PBEsol predicts that N at the (11-22)[1-100] symmetric tilt grain boundary in hcp Ru (one solute atom per 0.95 nm²) (remark: the same calculation in r2SCAN missed its lab check) has a minimum segregation energy over all sites, relative to an interstitial site in bulk Ru (negative if bound) of -0.63 eV.